First-principles data

Ca₂FeCoB₂ (space group P4̄m2) by r²SCAN+rVV10 → magnetization M 0.00 μB/atom